First-principles data

PBEsol run on cubic RuSi2 (space group Fm-3m), cell parameters taken from CoSi2 finished: electronic density of states at the Fermi level N(E_F) = 0.669 states/eV per atom, C11 = 346.2 GPa, C12 = 385.1 GPa, C44 = -37.23 GPa
r²SCAN run on tetragonal Sr2TiRuO6 (space group I4/m) finished: electronic density of states at the Fermi level N(E_F) = 0.210 states/eV per atom, spin polarization near the Fermi level = -100 %, highest spin magnetic moment among all atomic sites = 1.123 Bohr magnetons
PBE+D3(BJ) run on hexagonal NbTe2 (space group P63/mmc) finished: electronic density of states at the Fermi level N(E_F) = 1.115 states/eV per atom, E − E_1T = -7.59 meV per atom
WC run on PtNiGeSi (space group P21), +3% biaxial strain in the (100) plane, other dimensions held finished: electronic density of states at the Fermi level N(E_F) = 0.390 states/eV per atom